Simulation summary

We ran PET-OMat-S (machine-learned potential) on InLaAg₂Si [I4mm] (remark: without LO-TO splitting) and found that its highest zone-center phonon frequency is 286 cm-1. We ran PBEsol+D3(BJ) on CsRbCaH4 [I4mm] (remark: without LO-TO splitting) and found that its highest zone-center phonon frequency is 1204 cm-1.